HSE06 hybrid DFT predicts that a neutral Y vacancy (5-fold site) in Y8NSe3S3 in R-3m (30-atom cell, from the pure elements) (remark: doubtful: it includes the strain energy of another functional's geometry) has a formation energy of 1.70 eV.
r²SCAN+rVV10+SOC predicts that copper at the cadmium position in CdHg3STe3 in R3m (substituted fraction x = 1/4) (remark: doubtful: it includes the strain energy of another functional's geometry) has a substitution energy of 0.95 eV.
PET-MAD-S 1.6 (machine-learned potential) predicts that a neutral Ti-on-Ag antisite in Ti2AgAl3 in P3m1 (24-atom cell, from the pure elements) has a formation energy of -0.08 eV.
HSE06 hybrid DFT predicts that the (10-10) face of ScNiSn in P-62m (18.5 Å slab) has a density of states within about 0.2 eV of the Fermi level of 0.395 states/eV per atom.